r²SCAN run on low-density amorphous InGaZnO4 (4.75 g/cm³), metal with a share of the trapped electrons at an O vacancy (charge 0) (remark: such values missed their lab check, which had only other elements; a learned potential made the glass; some sites aren't minima in HSE06; some sites include a lasting rearrangement of the glass) finished: size of the quadrupole coupling C_Q of ¹¹⁵In (mean over 32 sites where that is In) = 255 MHz, size of the quadrupole coupling C_Q of ¹¹⁵In (lowest of 32 sites where that is In) = 112 MHz, size of the quadrupole coupling C_Q of ¹¹⁵In (highest of 32 sites where that is In) = 445 MHz, scatter (1σ) of the size of the quadrupole coupling C_Q of ¹¹⁵In (over 32 sites where that is In) = 90 MHz, size of the quadrupole coupling C_Q of ¹¹⁵In (mean over the 15 sites where it's bonded to 3 O) = 290 MHz, size of the quadrupole coupling C_Q of ¹¹⁵In (mean over the 15 sites where it's bonded to 4 O) = 221 MHz